Computed values

When the Hf-Zr-In compound HfZr₆In (Amm2) is calculated with N12, the density of states within about 0.4 eV of the Fermi energy is 1.258 states/eV per atom.
We ran DFT-r2SCAN on the Sc-Ru-Cu-Au compound Sc₆Ru₄CuAu (I4/mmm) and found that its lattice parameter a is 4.600 Å, its cell parameter along the c axis is 19.28 Å, its density ρ is 7.609 g/cm³, its average nearest-neighbour interatomic distance is 2.764 Å, its shortest center-to-vertex distance in the Cu coordination polyhedron is 2.881 Å and its longest center-to-vertex distance in the Cu coordination polyhedron is 3.253 Å.
We ran PET-OMat-S (machine-learned potential) on the manganese platinum silicide MnPt₇Si₂ (I4/mmm) (uniaxially strained by -1% along [001]) and found that its ΔE vs. the undeformed cell is 0.888 meV per atom and its uniaxial normal stress (compression negative) is -1.845 GPa.
When SnSr₃Ge₅P₆ (Cm) is calculated with PET-OMat-S (machine-learned potential) (remark: without LO-TO splitting), the ω_max(Γ) is 279 cm-1.
When the Ta-Ru-Al compound Ta₄Ru₅Al (P4/mmm) is calculated with DFT-r2SCAN, the density of states within about 0.2 eV of the Fermi energy is 0.694 states/eV per atom.
We ran DFT-HSE06 on the hafnium molybdenum tin selenide HfMoSn₂Se₈ (C2/m) and found that its magnetization M is 0.16 μ_B/atom.
When the potassium lithium scandium bromide K₂LiScBr₆ (I4/m) ((001) biaxial strain, ε = -0.75%) is calculated with DFT-HSE06, the lattice parameter a is 7.345 Å, the cell parameter along the c axis is 11.11 Å, the density ρ is 3.378 g/cm³, the average nearest-neighbour interatomic distance is 2.806 Å, the shortest center-to-vertex distance in the Br coordination polyhedron is 2.644 Å and the longest center-to-vertex distance in the Br coordination polyhedron is 2.893 Å.
When Rh4NiCu5 (P3m1) is calculated with DFT-PBEsol, the E_f is 0.08 eV per atom.
We ran r2SCAN+rVV10 on the Ca-Cr-In compound CaCr₂In₄ (I4/mmm) (remark: not the ground state) and found that its E_f is -0.11 eV per atom.
We ran DFT-PBEsol on the magnesium cadmium zinc sulfide MgCd₃Zn₂S₆ (P3m1) ((112̄0) biaxial strain, ε = -1%) and found that its effective mass of electrons is 0.17 m_0.
We ran DFT-PBEsol on ordered Sn₀.₅Si₃.₅C (Imm2) and found that its density of states within about 0.2 eV of the Fermi energy is 0.211 states/eV per atom.
When BiPTe₃ (R3m) is calculated with HSE06+D3, the density ρ is 7.054 g/cm³, the average nearest-neighbour interatomic distance is 2.883 Å, the lattice parameter a is 4.112 Å, the cell parameter along the c axis is 30.03 Å and the ⟨d⟩ from the P site to its 6 NNs is 2.820 Å.
We ran DFT-r2SCAN on HgCu₂GeSe₂Te₂ (Amm2) (uniaxially strained by +1.2% along [100]) and found that its volume is 26.0 Å³ per atom.
We ran MN15 on CdPb₅Se₃S₃ (P4/mmm) (remark: doubtful) and found that its calculated VBM–CBM gap is 1.89 eV.
We ran PET-OMat-S (machine-learned potential) on the La-Zr-Ir compound LaZr₂Ir₂ (I4/mmm) and found that its bulk modulus B is 120 GPa.
We ran DFT-HSE06 on the Ta-Mn-Pd compound TaMnPd₆ (P6̄m2) (remark: doubtful: it includes the strain energy of another functional's geometry) and found that its E_f is -0.59 eV per atom.